At the DFT (PBEsol) level, Hf3N5Zr2 (I4/mmm) (+2.25% shear strain between [100] and [001]) shows a density of states within about 0.2 eV of the Fermi level of 0.308 states/eV per atom, an energy relative to the unstrained cell of 2.228 meV/atom and a shear stress of 2.779 GPa.

At the DFT (r2SCAN) level, O8Si3Sn (P3m1) shows a theoretical smallest direct gap of 3.824 eV.

At the DFT (LDA) level, O6PbSnTi2 (P4mm) shows a theoretical smallest direct gap of 2.110 eV.

At the DFT (PBEsol) level, Sr2RuNbO6 (P4/mmm) (+2% uniaxial strain along [001], other dimensions held) shows a density of states within about 0.2 eV of the Fermi level of 0.261 states/eV per atom, a spin polarisation near the Fermi level of -28.40 %, a largest spin moment on one atom of 0.678 μB, an energy relative to the unstrained cell of 4.328 meV/atom and a uniaxial stress, positive in tension of 5.903 GPa.